Q: What does DFT (r2SCAN) give for B on N's site in BN (space group F-43m) (in its lowest form at each charge) (remark: not checked against measurements)?
A: The transition level above valence band (-1/-2) is 3.29 eV, the pressure coefficient of the transition level's height above the valence band (-1/-2) is 5 meV/GPa and the pressure coefficient of the transition level's depth below the conduction band (-1/-2) is -2 meV/GPa.

Task: estimate the r2SCAN+rVV10 + SOC result for an adatom of S on free-standing puckered monolayer GeS (remark: such values missed their lab check).
Answer: transition level above valence band (+1/0) -0.23 eV, transition level below conduction band (+1/0) 2.19 eV, transition level relative to the vacuum level (+1/0) -5.57 eV, transition level above valence band (0/-1) 1.91 eV, transition level below conduction band (0/-1) 0.05 eV and transition level relative to the vacuum level (0/-1) -3.43 eV

Task: estimate the hybrid DFT (HSE06) result for Al$_{\mathrm{In}}$ in cubic In$_2$O$_3$ (In site surrounded by 6 O atoms averaging 2.18 Å away, m$_{tot}$(q = +1) = 1 μB, m$_{tot}$(q = 0) = 0 μB, q = +1 not in its ground-state configuration) (remark: the host itself traps this carrier about as well).
Answer: transition level above valence band (+1/0) 0.34 eV and transition level below conduction band (+1/0) 2.26 eV

Q: What does DFT (r2SCAN) give for O$_{\mathrm{i}}$ in ferroelectric orthorhombic HfO$_2$ (most favourable atomic arrangement for each defect charge) (remark: not checked against measurements)?
A: The transition level above valence band (0/-2) is 1.52 eV, the pressure coefficient of the transition level's height above the valence band (0/-2) is 4 meV/GPa and the pressure coefficient of the transition level's depth below the conduction band (0/-2) is 8 meV/GPa.